Simulation summary

crystal; space group; case; functional; remark; result
a-Al2O3-coated MoS2 monolayer; -; "added S atom (bonded to 3 Al at 2.23 to 2.38 Å; 1.0 Å into the amorphous Al2O3 from the interface) at S on O's site (charge 0; 1.0 Å into the amorphous Al2O3 from the interface) in a stack"; HSE06 on HSE06+D3(BJ) geometries; one small model of the interface; q_S (IAO, ground state) -0.50 e
In-Ga-Zn oxide (amorphous, 3:1:1 metal atomic ratio); -; "O atom (of a hydroxyl; neighbours Zn at 2.02 Å (which has 4 O), In at 2.19 Å (6 O), In at 2.35 Å (6 O); H at 0.990 Å; 0.99 Å from the defect) at interstitial H (charge +1; as a hydroxyl; nearest metals Zn at 2.3 Å, In at 2.6 Å, In at 2.6 Å, In at 2.6 Å and In at 3.0 Å), convolved with a 1 eV broadening function, energies calibrated on the observed peak of ZnO"; r2SCAN with a full core hole; "not checked against measurements; a learned potential made the glass; the structure isn't a minimum in HSE06; includes a lasting rearrangement of the glass"; σ_peak of the O K-edge absorption (single peak) 1.29 Mb
A-type lanthana; -; complex formed by a Sr dopant on a La site and an O vacancy, charge-state-specific ground-state geometry; HSE06; "the supercell may bias an open shell's anisotropy; not checked against measurements"; "(0/-1) charge transition level above the VBM at -1.5% hydrostatic volume change 4.390 eV; (0/-1) charge transition level above the VBM at +1.5% hydrostatic volume change 4.302 eV; defect level E(0/-1) − E_v, (001) biaxial strain of -2% 4.299 eV; defect level E(0/-1) − E_v, (001) biaxial strain of +2% 4.278 eV; (0/-1) charge transition level above the VBM at -1% strain under uniaxial stress along [100], most favorable defect orientation 4.310 eV; (0/-1) charge transition level above the VBM at +1% strain under uniaxial stress along [100], most favorable defect orientation 4.329 eV"
the gas-phase abstraction SiCl(CH3)3 + SiCl3 → Si(CH3)3 + SiCl4; -; -; transition-state theory with Eckart tunneling on ωB97M-V//ωB97X-D3(BJ); -; "log10 of the fraction of collisions leading to reaction at 100 °C (high-pressure limit) -18.1; log10 of the fraction of collisions leading to reaction at 200 °C (high-pressure limit) -15.4; log10 of the fraction of collisions leading to reaction at 300 °C (high-pressure limit) -13.7; log10 of the fraction of collisions leading to reaction at 400 °C (high-pressure limit) -12.4"
C-type yttria; -; complex formed by a F dopant on an O site and a F dopant on an O site, charge 0, atom: F with 4 Y at 2.32 to 2.46 Å, 1 F at 2.48 Å and 4 O at 2.58 to 2.71 Å, part of the defect; r2SCAN ΔSCF; such values missed their lab check, which had only other elements; "F 1s core-level shift with respect to F_O in the +1 charge state -1.57 eV; initial-state F 1s binding-energy shift with respect to the F_O defect with charge +1 -1.39 eV; final-state contribution to the F 1s core-level shift relative to F on the O site in charge state +1 -0.18 eV"
CuI; F-43m; in shear on (111) along [-1-12], other stresses relaxed; r2SCAN; -; linear-elastic shear modulus 11.5 GPa
amorphous In-Ga oxide (In:Ga = 2:1); -; O atom (bonded to 4 In at 2.13 to 2.24 Å), defect-free, quenched sample 7; r2SCAN with semicore states; "such values missed their lab check; a learned potential made the glass"; electric quadrupole coupling constant C_Q of the O-17 nucleus -1.07 MHz
cubic (zinc blende) Al0.67Sc0.33N with 4.17% cation substitution by Zn and 4.17% anion substitution by O; -; stress-free, Al30Sc16Zn2N46O2 SQS supercell, one configuration; HSE06 on r2SCAN+rVV10 geometries; not checked against measurements; "VBM position with the wurtzite VBM as zero, anion-aligned -0.15 eV; ΔCBM vs. wurtzite, anion alignment -0.62 eV"
beta-gallium(III) oxide; C2/m, no. 12; Tc dopant on a Ga site, charge +3, spin 1/2, on the Ga site with 4 O at a mean 1.84 Å, about Cs symmetry, nucleus: Ga with 4 O at 1.81 to 1.97 Å, 3.16 Å from the atom with the most spin, mean of 2 alike; DD-PBE0 on HSE06 geometries; the isotropic part lacks core polarization; "A_iso(⁶⁹Ga) 29.0 MHz; axial hyperfine coupling constant b of ⁶⁹Ga (with A∥ = a + 2b) 4.18 MHz"
clean GaN(10-10); -; ordered monolayer of the thiol C11H25NS (R-SH → RS* + H*, R = 11-aminoundecyl, H* on a surface anion), packing density 4.06 molecules/nm², 2 per supercell; optB88-vdW on rev-vdW-DF2 geometries; "this kind of calculation missed its lab check; such changes were mostly too negative"; Φ_coated − Φ_uncoated (step in E_vac at zero band bending) -1.01 eV
vitreous LaAlO3; -; one N2 molecule, at one cell's bottleneck, in a ring of 2 Al, 2 La and 4 O atoms, centred 1.66 Å from the nearest atom of the undisturbed glass, closest contact N to O 2.46 Å; r2SCAN+rVV10; "not checked against measurements; a learned potential made the glass; bonds of the glass change; a lower path may be missing"; "permeation barrier (highest point on the lowest-barrier path through the glass, relative to the free gas) 3.27 eV; bottleneck energy of the easiest diffusion path through the glass, relative to the most stable site 2.24 eV; ZPE correction to the permeation barrier 0.06 eV"
GaSb:Hg (F-43m, N_Hg = 5.5×10²⁰ cm⁻³, 3.12% of Ga sites); -; neutral dopants in a periodic supercell, lattice constants fixed at the undoped r2SCAN+rVV10 values, without SOC; LAK on r2SCAN geometries; not checked against measurements; rms hole–impurity matrix element times supercell volume at momentum transfer 0.52 Å⁻¹, 0.30 eV from the band edge 110 eV Å³
ferroelectric orthorhombic hafnia; -; Ta dopant on a Hf site, charge 0, spin 1/2, about C1 symmetry, nucleus: Hf with 7 O at 2.04 to 2.26 Å, 3.38 Å from the atom with the most spin; DD-PBE0 on HSE06 geometries; the electron may be partly the host's own; Voronoi spin population of the atom 0.007 electrons
H interstitial in an amorphous In-Sn mixed oxide (In:Sn = 5:1 by moles of metal); -; mean value over samples; r2SCAN + transition-state theory; "a learned potential made the glass; the activation energy is too high, to judge by measurements on In-Ga-Zn oxides"; "log10 D (cm²/s) at 100 °C, q = +1 -19.3; log10 D (cm²/s) at 200 °C, q = +1 -15.6; log10 D (cm²/s) at 300 °C, q = +1 -13.1; log10 D (cm²/s) at 400 °C, q = +1 -11.4"
amorphous SiO2 with a surface Si-CH3 density of 4.1 nm⁻²; -; "surface O atom (bonded to Si; 4.1 Å below the adsorbate-free surface's top heavy atom) beside intact adsorbed OH, adsorbate coverage of 0.69 per nm²"; HSE06 ΔSCF on r2SCAN+rVV10 geometries; "its lab check passed, but had no case like this; one small patch, and a learned potential made the glass; at best metastable, as a reacted form is lower; a bond of the surface opens; less sure, as electrons probably drifted into a level that the hole pulls down; about the mean of a spin-split line"; "binding energy E_b of the oxygen 1s level with respect to the vacuum level of the surface without adsorbates (calibrated to one measured line) 539.23 eV; ΔE_B(O 1s) relative to the substrate line 1.95 eV"
gaseous CH2FCH2; -; name: 2-fluoroethyl radical; G0W0@ωB97X-D3(BJ)//ωB97X-D3(BJ); not checked against measurements; "negative of the energy of occupied level 7 relative to vacuum, counted from the highest, degenerate levels grouped 17.1 eV; negative of the energy of occupied level 8 relative to vacuum, counted from the highest, degenerate levels grouped 17.5 eV; negative of the energy of occupied level 9 relative to vacuum, counted from the highest, degenerate levels grouped 17.5 eV; negative of the energy of occupied level 10 relative to vacuum, counted from the highest, degenerate levels grouped 20.6 eV; negative of the energy of occupied level 11 relative to vacuum, counted from the highest, degenerate levels grouped 21.2 eV; negative of the energy of occupied level 12 relative to vacuum, counted from the highest, degenerate levels grouped 24.5 eV"